Calculated properties

polar orthorhombic (Pca21) ZrO2 with Ca on 3.12% of the cation sites and Nb on 6.25% of the cation sites, stress-free, one quasi-random Zr29Nb2CaO64 cell by r2SCAN+rVV10 → Bader charge of Nb (average) 2.88 e, Bader charge of Zr (average) 2.69 e, Bader charge of Ca (average) 1.58 e, Bader charge of O (average) -1.33 e
NbAl3 intermetallic [I4/mmm] by r2SCAN → mean Bader charge on niobium -0.70 e, mean Bader charge on aluminum 0.23 e